bare (0001)-oriented ruthenium surface, ordered monolayer of the phosphonic acid C4H11O3P (R-PO(OH)2 → RPO3* + H2, R = butyl), 3.17 molecules per nm², 1 per cell / rev-vdW-DF2 (remark: not checked against measurements) / ΔE_rxn per molecule (vs uncoated surface + gas, negative if favourable): -2.18 eV / ΔE_rxn per unit area (vs uncoated surface + gas, negative if exothermic): -6.9 eV/nm² / bare-substrate work function: 5.38 eV